Calculated properties

H_i–Zr_Hf in ferroelectric orthorhombic HfO2 (charge -1, C1 symmetry, local vibrational mode: the highest of 3) was studied in RPBE at r2SCAN's lattice, where its harmonic wavenumber equals 1556 cm-1.